Computed values

formula, symmetry, method, result
Hg3Te2S, Cmc21, r²SCAN+rVV10, Bader volume averaged over Hg sites 28.2 Å3; Bader volume averaged over Te sites 38.6 Å3; Bader volume averaged over S sites 26.6 Å3
V3CoNi2, P4/mmm, DFT-r2SCAN, bulk modulus K 207 GPa